DFT results

Crystal & Space group & Case & Theory & Remark & Net spin on the atom (in its Voronoi cell) [electrons] \\
\hline
HfO2 & Pca21 & Ti on Hf's site next to Zr on Hf's site, charge -2, spin 1, about C1 symmetry, nucleus: Hf with 7 O at 2.06 to 2.23 Å, 3.38 Å from the atom with the most spin & PBEsol on HSE06 geometries & the electron may be partly the host's own & 0.021 \\
4H-silicon carbide & P6$_3$mc & O$_{\mathrm{i}}$-Sc$_{\mathrm{Si}}$ complex, 4H polytype, charge 0, spin 1/2, on the quasi-cubic site of Si, about Cs symmetry, nucleus: Si with 1 O at 1.66 Å and 3 C at 1.84 to 1.86 Å, 2.66 Å from the atom with the most spin & r2SCAN on HSE06 geometries & - & 0.014 \\
monoclinic zirconia & P2$_1$/c & H$_{\mathrm{i}}$-Al$_{\mathrm{Zr}}$ complex, charge -1, spin 1/2, about C1 symmetry, nucleus: Zr with 7 O at 2.03 to 2.31 Å, 3.92 Å from the atom with the most spin & DD-PBE0 on HSE06 geometries & this charge is never the stable one & 0.029 \\
hexagonal La2O3 & P-3m1 & Ge on La's site next to Si on La's site, charge +1, spin 1/2, about C1 symmetry, nucleus: Si with 4 O at 1.64 to 1.67 Å and 2 La at 3.24 to 3.25 Å, part of the defect, 3.73 Å from the atom with the most spin & DD-PBE0 on HSE06 geometries & this charge is never the stable one & 0.001 \\